Simulation summary

amorphous WO3 with 4.1 OH per nm² (a model of tungsten's native oxide), reaction O-[C6H11]* + MoCl5 → O-MoCl4* + [C6H11]Cl at a full inhibitor layer of 3-hexyne (bound by hexyne + H* → C6H11*; 2.7 per nm²), less one molecule per cell,, 1.46 nm² cell / rev-vdW-DF2//r2SCAN+rVV10 (remark: not checked against measurements; a higher saddle may lie on the way; from a constrained structure, not a true saddle; may be too low, as electrons probably enter the slab's coarsely sampled conduction band; one patch of a glass that a learned potential made) / transition-state energy (relative to the separated reactants) 2.36 eV / activation barrier (from the adsorbed state) 3.06 eV
amorphous SiO2 with 4.1 OH per nm², reaction O-H* + Ru(EtCp)2 → O-Ru(EtCp)* + EtCpH (Ru(EtCp)2 = bis(ethylcyclopentadienyl)ruthenium) at a full inhibitor layer of (dimethylamino)dimethyl(octyl)silane (bound by SiMe2(nOct)(NMe2) + H* → SiC10H23* + C2H7N; 2.8 per nm²), 1.45 nm² cell / rev-vdW-DF2//r2SCAN+rVV10 (remark: not checked against measurements; from a constrained structure, not a true saddle; one patch of a glass that a learned potential made; the slab has a lower form) / transition-state energy (relative to the separated reactants) 6.85 eV / activation barrier (from the adsorbed state) 7.89 eV
amorphous HfO2 with 6.7 OH per nm², reaction Hf(NMe2)4 → HfC8H24N4(H)* (in which the surface's O-H bond parts, with what it took from the surface in brackets; Hf(NMe2)4 = tetrakis(dimethylamido)hafnium) at a full inhibitor layer of isopropanol (bound by iPrOH + OH* → C3H7O* + H2O; 5.0 per nm²), 1.19 nm² cell / HSE06-D3(BJ)//r2SCAN+rVV10 (remark: not checked against measurements; one patch of a glass that a learned potential made) / transition-state energy (relative to the separated reactants) 1.47 eV / activation barrier (from the adsorbed state) 2.24 eV
bare W(110), reaction Hf(MeCp)2Me2 → C14H19Hf* + H* (by C-H scission; Hf(MeCp)2Me2 = dimethylbis(methylcyclopentadienyl)hafnium) at a full inhibitor layer of acetylacetone (enol) (bound by Hacac → C5H7O2* + ½ H2; 2.7 per nm²), less one molecule per cell,, 1.48 nm² cell / optB88-vdW//r2SCAN+rVV10 (remark: not checked against measurements) / transition-state energy (relative to the separated reactants) -0.41 eV / activation barrier (from the adsorbed state) 0.80 eV / shift of the transition-state energy by the inhibitor (inhibited less uninhibited surface, each at its best site) 1.25 eV / reaction energy (from the separated reactants to the adsorbed products) -1.51 eV